formula; symmetry; theory; average DOS within approximately ±0.2 eV of the Fermi level [states/eV per atom]; mean Fermi speed [10⁵ m/s]
hexagonal TaPbSe₂; P6̄m2; r2SCAN; 0.392; 5.521